At the BLYP level, AuSr2 (space group Pnnm) (remark: doubtful: it includes the strain energy of another functional's geometry) shows an energy of formation of -0.8 eV per atom.